DFT results

With r2SCAN, we obtain for CuSc2Sb [Amm2] an absorption cross section per unit volume of a small sphere in water from 400 to 700 nm of 16 μm²/μm³ and an absorption cross section per unit volume of a small sphere in water from 700 to 1350 nm of 7.0 μm²/μm³.
With r²SCAN+U shifted to the HSE06 gap, we obtain for MnNiMg6O8 [P4/mmm] a long-wavelength index of refraction of 1.79, an ε∞ of 3.21, a refractive index n (λ = 589 nm) of 1.82, an optical birefringence (λ → ∞) of 0.029, a refractive-index anisotropy at 589 nm of 0.035 and an Abbe number Vd of 43.
With r2SCAN, we obtain for AlZn2Rh4Mg [P4/mmm] a spectral reflectance R(λ) at 450 nm of 49 %, a spectral reflectance R(λ) at 550 nm of 49 %, a spectral reflectance R(λ) at 633 nm of 49 % and a spectral reflectance R(λ) at 650 nm of 50 %.
Calculations on Ga2SrGeO6 [C2/c] with r2SCAN yield a distance between the nearest germanium and oxygen atoms of 1.73 Å, a distance between the nearest gallium and oxygen atoms of 1.83 Å and a distance between the nearest strontium and oxygen atoms of 2.44 Å.
Calculations on Ti6As2O [C2/m] with r2SCAN yield a spectral reflectance R(λ) at 450 nm of 50 %, a spectral reflectance R(λ) at 550 nm of 56 %, a spectral reflectance R(λ) at 633 nm of 57 % and a spectral reflectance R(λ) at 650 nm of 57 %.
With r2SCAN, we obtain for Cu2EuGe2 [I4/mmm] a Fermi-level DOS projected onto Eu 5d orbitals (per eV per Eu atom) of 0.36, a Fermi-level DOS projected onto Eu 4f orbitals (per eV per Eu atom) of 1.11, a Fermi-level DOS projected onto Cu 3d orbitals (per eV per Cu atom) of 0.11, a Fermi-level DOS projected onto Ge 4s orbitals (per eV per Ge atom) of 0.038 and a Fermi-level DOS projected onto Ge 4p orbitals (per eV per Ge atom) of 0.32.
Calculations on Ca2YZn4Si4 [Immm] with r2SCAN yield an interband ε2 averaged over 800–2500 nm of 14.
Calculations on NaYZnS3O12 [R3c] with r2SCAN yield a formation energy of -1.99 eV/atom.
Calculations on Bi2AgCeLi2 [P-3m1] with r2SCAN yield an electron DOS effective mass of 1.8 m0, an effective density of states at the conduction band edge at room temperature of 6.1e+19 cm^-3, an energy distance to the next-lowest conduction band with the same spin orientation of 0.00 eV, a hole effective mass mp* of 0.61 m0, a valence band DOS mass of 2.8 m0 and a 300 K effective density of valence-band states NV of 1.2e+20 cm^-3.
With HSE06, we obtain for Ce2Tl3NaSe6 [C2/m] a calculated bandgap energy of 1.16 eV.
Calculations on Sn4HfSc [Amm2] with r2SCAN yield an electric field gradient Vzz at Sc of 0.24 ×10²¹ V/m², a Sc-site field-gradient asymmetry parameter of 0.52, a magnitude of CQ(Sc) of 1.30 MHz, a maximum scandium nuclear quadrupole resonance (NQR) frequency of 0.271 MHz, an electric field gradient Vzz at Hf of -3.55 ×10²¹ V/m² and a Hf-site field-gradient asymmetry parameter of 0.07.
Calculations on Am3LaN4 [Cmmm] with r2SCAN yield a size of the spin moment per nitrogen atom with spin-orbit interaction included of 0.28 μB and a total spin magnetization with SOC of 17.47 μB per formula unit.
Calculations on AlIn3Pt12 [P4/mmm] with r2SCAN yield a worst-axis ρ0λ of 14.9 ×10⁻¹⁶ Ω m².
With r²SCAN+rVV10 shifted to the HSE06 gap, we obtain for B3 MgSe a long-wavelength index of refraction of 2.09, an ε∞ of 4.36, a refractive index n (λ = 589 nm) of 2.17, an Abbe number Vd of 19, an absorption threshold for vertical transitions at α = 1 μm⁻¹ of 3.68 eV and a calculated onset energy in excess of the band gap Eg of 0.02 eV. Experiment gives MgSe (phase not stated) a refractive index of 2.44 (at 589 nm). Experiment gives MgSe (rock-salt, Fm-3m) an electronic permittivity of 5.95.
With r2SCAN, we obtain for Y2Ni2In [P4/mbm] a real dielectric function ε1(633 nm) of -4.6 and an Im(ε) at 633 nm of 19.
Calculations on YInGaSn [Pmmm] with r2SCAN yield a formation energy of -0.49 eV/atom.
Calculations on Bi4Y5Te [Immm] with r²SCAN+rVV10 yield an interband ε2 at 3 eV of 12 and an interband ε2 at 5 eV of 8.6.
Calculations on GaMnIr2 [P4/mmm] with r2SCAN yield a magnitude of CQ(Ga) of 8.34 MHz and a maximum gallium nuclear quadrupole resonance (NQR) frequency of 4.18 MHz.
Calculations on Zn6AuCu5 [Cmmm] with r2SCAN yield an absorption cross section per unit volume of a small sphere in water from 400 to 700 nm of 22 μm²/μm³ and an absorption cross section per unit volume of a small sphere in water from 700 to 1350 nm of 0.69 μm²/μm³.
With r²SCAN+rVV10, we obtain for C12H6O3 [C2/c] a number of electrons in occupied 2p states per C atom of 2.7, a barycentre of the filled part of the C 2p band referenced to the valence band edge Ev of -5.52 eV, a number of electrons in occupied 1s states per H atom of 0.7, a barycentre of the filled part of the H 1s band referenced to the valence band edge Ev of -7.56 eV, a number of electrons in occupied 2p states per O atom of 4.1 and a barycentre of the filled part of the O 2p band referenced to the valence band edge Ev of -6.09 eV.
With HSE06, we obtain for V3FeMg2O11 [P-1] a calculated direct band gap of 3.49 eV.
With r2SCAN, we obtain for V6WCr [Cmmm] a plasma frequency of 4.89 eV, a r.m.s. Fermi speed of 3.15 ×10⁵ m/s, a ρ·λ of 7.11 ×10⁻¹⁶ Ω m², a smallest intraband plasma frequency of 3.54 eV, a maximum plasma frequency of 6.29 eV and a product of resistivity and electron mean free path along the most favourable axis of 4.51 ×10⁻¹⁶ Ω m².
With r2SCAN, we obtain for AlZr2Ge3 [Amm2] an interband ε2 averaged over 800–2500 nm of 28.
Calculations on CeLiF4 [I4_1/a] with r²SCAN+U shifted to the HSE06 gap yield a long-wavelength index of refraction of 1.48, an ε∞ of 2.21, a refractive index n (λ = 589 nm) of 1.49, an optical birefringence (λ → ∞) of 0.022, a refractive-index anisotropy at 589 nm of 0.024 and an Abbe number Vd of 99.